DFT results

Crystal	Space group	Case	Method	Remark	Result
TaAlPb2O6	R-3	Zn(Al) center, site fraction 1/4	vdW-DF-cx	doubtful: it includes the strain energy of another functional's geometry	substitution energy 6.15 eV
Zn5Mg2Te7	Imm2	V(Te)^{0} center (site 2 of 4), 28 atoms per supercell, pure elements as reference	r2SCAN+D3(BJ)-ATM	-	formation energy 3.63 eV
Ga2Fe3	R-3m	(10-11) slab, t_film = 12.5 Å	DFT (r2SCAN)	-	density of states within about 0.2 eV of the Fermi level 0.561 states/eV per atom; spin polarisation near the Fermi level -30.22 %; largest spin moment on one atom 2.881 μB
ThCr2Si2-type Fe2HoSi2	-	-	DFT (PBEsol)	-	volume 14.4 Å³/atom
Zr3Hf3CN5	Pmm2	O(i)^{0} center, cell size N_atoms = 24	DFT (r2SCAN)	-	density of states within about 0.4 eV of the Fermi level 0.234 states/eV per atom
rocksalt zirconium mononitride	-	Ce(Zr) center, site fraction 1/16	HSEsol	-	density of states within about 0.4 eV of the Fermi level 0.288 states/eV per atom
PdZr2Sb3	P-4m2	V(Pd)^{0} center, cell size N_atoms = 24	DFT (LDA)	-	density of states within about 0.4 eV of the Fermi level 0.548 states/eV per atom
AlGaSc	Pnma	(100) slab, t_film = 9.9 Å	r2SCAN+rVV10	doubtful: it includes the strain energy of another functional's geometry	surface energy 1.81 J/m2